surface reaction CF3CCHC(CF2)O* → CF2CCHC(CF2)O* + F* over θ-CuAl2(101) (Al/Cu termination) by rev-vdW-DF2 => d(C–F) at the transition state for the bond being cleaved 1.62 angstrom, imaginary frequency of the transition state (magnitude, rigid slab) 180 cm-1, Q_ads^TS (Bader, net) -2.99 e, ZPE correction to Ea,fwd -0.03 eV
dissociation of adsorbed CH3F into adsorbed CH3 and F on Ir(100) by rev-vdW-DF2 => d(C–F) at the transition state for the bond being cleaved 2.09 angstrom, imaginary frequency of the transition state (magnitude, rigid slab) 430 cm-1, Q_ads^TS (Bader, net) -0.29 e, ZPE correction to Ea,fwd -0.13 eV
CF2C(O)CHC(CF)O* → CC(O)CHC(CF2)O* + F* on Al/Cu-terminated η2-CuAl(001) (axes b < c < a) by rev-vdW-DF2 => d(C–F) at the transition state for the bond being cleaved 1.72 angstrom, imaginary frequency of the transition state (magnitude, rigid slab) 250 cm-1, Q_ads^TS (Bader, net) -3.40 e, ZPE correction to Ea,fwd -0.02 eV